Calculated properties

Within DFT-r2SCAN, BaPb2Ti2O7 (space group R32, #155) is found to have a Bader partial charge averaged over Ba sites of 1.69 e, a Bader partial charge averaged over Pb sites of 1.27 e, a Bader partial charge averaged over Ti sites of 2.21 e and a Bader partial charge averaged over O sites of -1.24 e.
Within DFT-r2SCAN, YbPtGe (space group Pnma, #62) is found to have a Bader partial charge averaged over Yb sites of 1.49 e, a Bader partial charge averaged over Pt sites of -1.39 e and a Bader partial charge averaged over Ge sites of -0.10 e.
Ba4U3S10 (space group I4/mmm) was studied in r²SCAN+rVV10, where its Bader partial charge averaged over Ba sites equals 1.57 e, its Bader partial charge averaged over U sites equals 2.06 e and its Bader partial charge averaged over S sites equals -1.25 e.
C15H12N4O4 (space group P-1, #2) was studied in r²SCAN+rVV10, where its Bader partial charge averaged over C sites equals 0.52 e, its Bader partial charge averaged over H sites equals 0.22 e, its Bader partial charge averaged over O sites equals -1.25 e and its Bader partial charge averaged over N sites equals -1.34 e.